crystal & system & theory & remark & result \\
\hline
hydroxylated anatase TiO2(001) surface (4.7 terminal OH/nm²) & B atom (bonded to 3 F, and to O of the surface) of intact adsorbed BF3, coverage 0.78 per nm² & r²SCAN ΔSCF on r²SCAN+rVV10 geometries & its lab check passed, but had no case like this; the real surface's full reconstruction is left out & core-level B 1s binding energy (from the vacuum level of the adsorbate-free surface, calibrated to one measured line) 199.25 eV \\
Al2O3(0001) (α phase, clean surface) & B atom (bonded to 3 H, and to O of the surface) of intact adsorbed BH3, coverage 0.73 per nm² & r²SCAN ΔSCF on r²SCAN+rVV10 geometries & its lab check passed, but had no case like this & core-level B 1s binding energy (from the vacuum level of the adsorbate-free surface, calibrated to one measured line) 194.75 eV \\
pristine Ta(110) & B atom (in BCl; bonded to Cl, and to 4 Ta of the surface) of reacted BCl3 (split into BCl (on Ta) and 2 × Cl (on Ta)), coverage 0.81 per nm² & PBEsol ΔSCF on r²SCAN+rVV10 geometries & its lab check passed, but had no case like this; other products may be lower & core-level B 1s binding energy (from the Fermi level, calibrated to one measured line) 188.52 eV \\
bare, unpassivated (10-10) GaN & B atom (in B2H6; bonded to 4 H) of reacted B2H6 (rearranged), coverage 1.01 per nm² & HSE06 ΔSCF on r²SCAN+rVV10 geometries & its lab check passed, but had no case like this; other products may be lower & core-level B 1s binding energy (from the vacuum level of the adsorbate-free surface, calibrated to one measured line) 193.86 eV \\